[r2SCAN+U] orthorhombic dimolybdenum trioxide in Immm: magnetic moment = 0.0 μB/atom
[r2SCAN] K4LiSn2N3 in P212121: calculated minimum direct energy gap = 0.32 eV
[r2SCAN] orthorhombic Lu2RuO6 in Pbca: crystal density = 8.32 g/cc, E_hull (compound itself excluded from the hull) = 13 meV/atom, atomisation energy per atom = 6.13 eV per atom
[r2SCAN] hexagonal MgZr8Pb3C6(0001) in P6_3/mcm: surface formation energy = 1.6 J/m²
[r2SCAN] monoclinic Y2Mg4C3Se in P2_1/m: crystal density = 3.66 g/cc, E_hull (compound itself excluded from the hull) = 104 meV/atom, atomisation energy per atom = 4.51 eV per atom, electronic DOS g(EF) = 0.19 per eV per atom
[r2SCAN] rhombohedral ScTh2PN2S in R3m: compression modulus = 117 GPa
[r2SCAN+U+rVV10] trigonal MnRuO3(SO4) in P-3: crystal density = 4.55 g/cc, E_hull (compound itself excluded from the hull) = 84 meV/atom, electronic DOS g(EF) = 0.13 per eV per atom
[r2SCAN] monoclinic Nb2Mo2O11(100) in Cm (remark: may be polar): surface formation energy = 0.8 J/m²
[r2SCAN] tetragonal ScHfSi in P4/nbm: ΔEf = -0.7 eV per atom
[r2SCAN] trigonal Zr2TiO6 in P-31m: calculated minimum direct energy gap = 2.60 eV
[G0W0 with spin-orbit coupling] Be2Sn2As3P in C2: calculated E_gap = 1.4 eV
[r2SCAN+U] monoclinic Ni2ScNbO6 in P2_1: calculated E_gap = 2.5 eV
[r2SCAN] pyrite cobalt disulphide(110): surface formation energy = 0.9 J/m²
[r2SCAN] orthorhombic ScW2N5 in Cmcm: calculated E_gap = 0.7 eV
[r2SCAN+rVV10] GeSbAsSe5 in Pna21: ΔEf = -0.2 eV per atom
[r2SCAN] Nb3CrFe3Co3Ge2 in P3m1: elastic shear modulus = 86 GPa, Young's modulus (Y) = 214 GPa